DFT results

[r2SCAN meta-GGA] HfCoSi in Pnma, -2.4% biaxial strain in the (001) plane: unit-cell parameter a = 6.208 Å, unit-cell parameter b = 3.720 Å, cell parameter along the c axis = 7.171 Å, calculated density = 10.65 g/cm³, ⟨dNN⟩ = 2.418 Å, shortest Hf–neighbor distance in the first coordination shell = 2.678 Å
[DFT (PBEsol)] CNi3 in P6_322, #182: atomic volume = 9.5 Å3/atom
[DFT-LDA] CsCl-type MgO: theoretical band gap = 2.42 eV; vs measured: MgO (magnesia, Fm-3m): band gap = 7.8 eV
[HSE06 hybrid DFT] MnFe3PtNi3 in Cm, +2.4% shear strain between [010] and [001] (remark: not the ground state): theoretical band gap = 0.00 eV